Q: What does r2SCAN+rVV10 give for Ru ad-cluster of 3 atoms on Pt(111) (lowest-lying isomer found, unreacted with the support) (remark: this method missed its lab check; the program warned about an electronic state; its magnetic state differs between methods)?
A: The formation energy per atom with respect to bulk metal is 1.51 eV and the binding energy per atom relative to free atoms (positive = bound) is 5.16 eV.

Task: estimate the transition-state theory on rev-vdW-DF2//r2SCAN+rVV10 result for the reaction Ru(acac)2(CO)2 → Ru(acac)2(CO)* + CO (Ru(acac)2(CO)2 = bis(acetylacetonato)dicarbonylruthenium) at a full inhibitor layer of (dimethylamino)trimethylsilane (bound by SiMe3(NMe2) + H* → SiC3H9* + C2H7N; 2.8 per nm²) on amorphous SiO2 with 4.1 OH per nm² (1.45 nm² cell, gas at 10 Pa) (remark: not checked against measurements; a higher saddle may lie on the way; from a constrained structure, not a true saddle; one patch of a glass that a learned potential made; the separated products may be too high; the slab has a lower form; with estimated vibrations).
Answer: log10 of the net rate per site in s⁻¹ at 150 °C, for this reaction in the absence of competing ones -35.7, log10 of the net rate per site in s⁻¹ at 250 °C, for this reaction in the absence of competing ones -29.6 and log10 of the net rate per site in s⁻¹ at 350 °C, for this reaction in the absence of competing ones -25.4

Task: estimate the PBEsol result for polar orthorhombic ZrO2 (space group 29) with cation-site Er at 6.25% and compensating O vacancies on 1.56% of the O sublattice ((111) film, +2% biaxial strain, Zr30Er2O63 SQS cell, single domain, axis 1 = long axis, axis 3 ∥ P (fluorite reference)) (remark: not checked against measurements).
Answer: e33 piezoelectric coefficient -1.28 C/m², e31 piezoelectric coefficient -1.92 C/m², e32 piezoelectric coefficient -1.93 C/m², e15 piezoelectric coefficient -0.29 C/m² and e24 piezoelectric coefficient 0.83 C/m²

Task: estimate the ωB97M-V/SMD//B3LYP-D4 result for aqueous Si–C hydrolysis by H2O in SiC or SiCO modeled as a Si(OH)3-CH2SiH3 cluster (2 further explicit waters, in pure water, a second alternative to the lowest path found, dissociative path) (remark: this method missed its lab check).
Answer: largest free energy barrier at 25 °C measured from the reactants or any preceding minimum 210.9 kJ/mol

Task: estimate the transition-state theory on HSE06-D3(BJ)//r2SCAN+rVV10 result for tetrakis(dimethylamido)zirconium adsorbed on a full inhibitor layer of acetic acid (bound by AcOH + OH* → C2H3O2* + H2O; 4.5 per nm²), less one molecule per cell, on hydroxylated (-111) surface of monoclinic ZrO2, with 4.5 bridging OH groups per nm² (at a gas pressure of 10 Pa, in a 1.33 nm² simulation cell) (remark: not checked against measurements; with estimated vibrations).
Answer: log10 θeq of the intact molecule at 250 °C, neglecting reactions -7.7

Task: estimate the rev-vdW-DF2//r2SCAN+rVV10 result for the reaction Ru(tmm)(CO)3 → Ru(tmm)(CO)2* + CO* (Ru(tmm)(CO)3 = tricarbonyl(trimethylenemethane)ruthenium) at a full inhibitor layer of butanethiol (bound by BuSH → C4H9S* + ½ H2; 5.7 per nm²) on pristine Ru(0001) (1.57 nm² surface unit cell) (remark: not checked against measurements; the inhibitors move aside, over an unknown barrier; the top may be a constrained point on the way into the layer).
Answer: transition-state energy relative to the separated reactants 4.43 eV and increase in TS energy caused by the inhibitor, relative to the uninhibited surface, each at its best site 7.77 eV

Q: What does rev-vdW-DF2 give for the band of the antisymmetric Si-O stretch of O bonded to two Si (one mode per cell) at the reacting site after the step O-H* + SiMe3(NMe2) → O-SiMe3* + HNMe2 on 4H-SiC(0001) surface with each topmost Si atom terminated by one OH group (1.0 nm² supercell) (remark: an idealized termination; the product may have lower forms)?
A: The average interatomic distance in the bonds that stretch is 1.666 Å.

Q: What does ωB97M-V//ωB97X-D3(BJ) give for gas-phase MoH(CO)3 fragmentation yielding MoH(CO)2 and CO (remark: not checked against measurements)?
A: The ΔE_diss(0 K) is 1.37 eV.